Task: estimate the r²SCAN with HSE06's shift result for melt-quenched amorphous Se0.65Sb0.2Ge0.15 (remark: a learned potential made the glass; this method failed a lab check: Tauc gap, between like materials).
Answer: calculated Tauc gap 1.60 eV

Q: What does r²SCAN with HSE06's shift give for melt-quenched amorphous Ti0.85Nb0.09Pb0.06Ox (remark: a learned potential made the glass)?
A: The calculated Tauc gap is 3.92 eV and the refractive index at 633 nm is 2.392.

Task: estimate the r²SCAN with HSE06's shift result for melt-quenched amorphous Ta0.77Ti0.23Ox (remark: a learned potential made the glass).
Answer: calculated Tauc gap 4.30 eV and refractive index at 633 nm 2.161

Task: estimate the r²SCAN with HSE06's shift result for melt-quenched amorphous Se0.66Ge0.15As0.13Sn0.06 (remark: a learned potential made the glass; this method failed a lab check: Tauc gap, between like materials).
Answer: calculated Tauc gap 1.62 eV